We ran RPBE//r2SCAN+rVV10 on the reaction SiH4(g) + H* → SiH3* + H2(g) (exchange with a surface group; the molecule's Si atom gives one of its own H atoms to the leaving group, and takes the surface's) at a surface Si atom on strained Si(001)-2x1:H (−3.0% in-plane, negative for compression) (in-plane supercell area 2.22 nm²) (remark: not checked against measurements) and found that its adsorption energy prior to reaction, negative for binding is 0.11 eV, its ΔE_rxn from the separated reactants to the separated products is 0.06 eV, its energy of the adsorbed products relative to the separated reactants, before desorption is 0.10 eV and its desorption energy of the gaseous product is -0.04 eV.
When the decomposition of surface-bound H2 to 2 surface-bound hydrogen atoms on the Rh(211) facet is calculated with rev-vdW-DF2 (remark: this method missed its lab check; it probably has a faster way to split), the activation energy (E_a) relative to the adsorbed reactant state is 0.01 eV and the TS energy vs. gas-phase reactant is -0.58 eV.
We ran r²SCAN on polar orthorhombic (Pca21) HfO2 with Ti on 6.25% of the cation sites ((001) film at +2% biaxial strain, one quasi-random Hf30Ti2O64 cell, single domain, axis 1 the long one and 3 along the polarization as counted from fluorite) (remark: not checked against measurements) and found that its stiffness coefficient C44 is 86 GPa, its stiffness coefficient C55 is 46 GPa and its stiffness coefficient C66 is 98 GPa.
We ran PBE0-D3(BJ)//ωB97X-D3(BJ) on H-atom loss on electron ionization of gaseous TaHCl2 (products: TaCl2⁺ + H + 2 e⁻) (remark: not checked against measurements) and found that its thermochemical threshold E_th(0 K) is 10.73 eV.
We ran scalar-relativistic r2SCAN on the Si + La system (two neutral atoms in free space) (lowest state found, V(r)/(Z_1Z_2e²/4πε_0r)) (remark: not checked against measurements) and found that its Coulomb screening factor for atoms 0.25 Å apart is 0.180, its Coulomb screening factor for atoms 0.3 Å apart is 0.143, its Coulomb screening factor for atoms 0.35 Å apart is 0.113, its Coulomb screening factor for atoms 0.4 Å apart is 0.0904, its Coulomb screening factor for atoms 0.45 Å apart is 0.0734 and its Coulomb screening factor for atoms 0.5 Å apart is 0.0609.
We ran r²SCAN on the complex formed by a zinc vacancy and hydrogen at an interstitial site (V_{Zn}–H_{i}) in IGZO (#10) (Ga and Zn ordered in rows, charge -1, Cs symmetry, local vibrational mode: the 3rd highest of 3, a bend or wag of H across its bond to O) and found that its harmonic vibrational wavenumber is 764 cm⁻¹ and its harmonic frequency ω with an O atom 0.98 Å away from the defect's H labeled as ¹⁸O instead of ¹⁶O is 760 cm⁻¹.
When substitutional defect Sn_Hf in an unsupported 1T-HfSe2 sheet one monolayer thick is calculated with rev-vdW-DF2 (remark: a lower bound, as the guest's own compounds aren't counted; not checked against measurements), the Hf-rich formation energy for charge state q = 0, with tin supplied from α-Sn is 3.49 eV and the Se-rich formation energy for charge state q = 0, with tin supplied from α-Sn is -0.34 eV.
When gaseous NiCl2(NH3) (name: amminedichloronickel) is calculated with ωB97X-D3(BJ), the net atomic charge of nickel in the Hirshfeld scheme is 0.34 e, the partial charge per Cl atom (Hirshfeld) is -0.32 e, the Hirshfeld charge on the NH3 ligand is 0.30 e, the spin population (Hirshfeld) of the nickel atom is 1.68, the Hirshfeld spin on each Cl is 0.12 and the Hirshfeld ρ_spin(NH3) is 0.08.
We ran RPBE on rescaled r2SCAN geometries on a freestanding (111) thin film (t = 0.62 nm) of nickel disilicide (#225) (6-atomic-layer slab, both surfaces Si-terminated, unrelaxed spacing of 0.78 Å to the subsurface Ni layer, ordered O adlayer (8 atoms/nm²) on the top surface, T = 300 K, transport along [10-1]) (remark: not checked against measurements) and found that its width-normalized ballistic conductance is 3.63 G₀/nm, its ballistic electrical conductance divided by cross-section area is 0.445 ×10¹⁵ S/m², its conductance per unit cross section relative to bulk in the ballistic limit is 0.748 and its CRTA conductivity divided by the bulk value at identical τ is 0.639.
When AlMe3 adsorbed on fluorinated bixbyite Y2O3(111), with 9.3 F per nm² (undissociated, 0.52 molecules/nm²) is calculated with r2SCAN+rVV10 (remark: one of several forms of this termination), the length of the shortest adsorbate-to-surface C-Y bond is 2.80 Å, the length of the shortest adsorbate-to-surface Al-O bond is 1.82 Å and the maximum change in Al–C bond length upon adsorption is 0.081 Å.
When the complex formed by a fluorine atom occupying an oxygen lattice site and a silicon vacancy (F_{O}–V_{Si}) in sinoite (disilicon dinitride oxide) (charge -2, spin 1/2, about C1 symmetry, nucleus: F with 1 Si at 1.58 Å, part of the defect, 3.0 Å from the atom with the most spin) is calculated with r2SCAN on HSE06 geometries, the ∫(ρ↑ − ρ↓) dV over the atom's Voronoi cell is 0.001 electrons.
When an N dangling bond (backed by two Si and one Ga) with added H near the interface of Si3N4 on the polar faces of GaN (Ga-face (0001) GaN/a-Si3N4 interface 1, 1.4 Å into the Si3N4) is calculated with HSE (remark: one site in one model), the total spin magnetisation in charge state 0 is 0.00 μ_B.
We ran r2SCAN+rVV10 on a shorted capacitor of wurtzite Al0.67Sc0.33N (0001) between Pt(111) electrodes (16 cation planes thick, ordered alloy with zigzag chains of the rarer cation, fcc Pt strained to fit the film, abrupt single-domain model, at the interface that the polarization points away from) (remark: not checked against measurements) and found that its areal number density of film Al to electrode Pt contacts is 21.7 per nm², its min. contact length (film Al to electrode Pt) is 3.01 Å and its mean contact distance d(Al_film–Pt_electrode) is 3.05 Å.
We ran harmonic transition-state theory on rev-vdW-DF2 on *CH3C(CH2)CH3 → *CH3C(CH)CH3 + *H over Cu(111) (remark: this method missed its lab check on barriers) and found that its log10 of the forward rate coefficient in s⁻¹ at 200 °C is -1.5, its log10 of the forward rate coefficient in s⁻¹ at 300 °C is 1.0, its log10 of the forward rate coefficient in s⁻¹ at 400 °C is 2.7, its log₁₀(k_−1/s⁻¹), reverse step, per site with θ = 1 for each reacting adsorbate, T = 300 °C is 6.3 and its log10 of the probability of reaction per surface impingement from the gas at 300 °C is -10.7.
We ran CCSD(T)//ωB97X-D3(BJ) on the electron-impact fragmentation of GeH2(OH)2 gas into the positive ion GeH2(OH)⁺ and the negative ion OH⁻ (remark: not checked against measurements) and found that its thermochemical threshold E_th(0 K) is 10.24 eV.
When the reaction P=O + HF → P(F)-OH of one molecule with one P=O bond in phosphosilicate glass with one P to eight Si (modelled as Si32P4O74) (at one 1.45 Å bond picked for a low transition state, with the attacked P bonded to 4 O, and the double bond's O to 1 P) is calculated with transition-state theory on r2SCAN+rVV10 (remark: not checked against measurements; the glass is a bond-switching model; other bonds change too; the highest of 2 saddles; rough, as the saddle's unstable mode wasn't resolved; no tunnelling or back reaction), the log₁₀(k_0/s⁻¹) at 900 °C, with the zero-point term absorbed into the prefactor k_0 is 12.5.